RbMgAgTe$_{2}$, (100) slab, thickness ~9 Å, Se replacing the outermost Te atoms
functional: r²SCAN
ionization energy: 4.14 eV

KZnSb in P$\bar{6}$m2, (11$\bar{2}$0) facet, 9.0 Å thick
functional: optPBE-vdW
ionization energy: 3.76 eV